Cu₃Co (P4/mmm) was studied in LDA (VWN), where its net magnetization equals 0.35 μ_B/atom.
PbCdSeTe (P3m1) was studied in LDA, where its theoretical min. direct gap equals 1.007 eV.
Measurements on unstrained GaN (zincblende, F-43m) find a band gap of 3.3 eV (0 K). β-GaN (-1.5% uniaxial strain along [111]) was studied in GW (G0W0@PBE), where its theoretical band-gap energy equals 2.59 eV.
Within MACE-MPA-0+D3(BJ) (machine-learned potential), InAl₂As₂Sb (Imm2) (remark: without LO-TO splitting) is found to have a highest Γ-point phonon frequency of 345 cm^-1.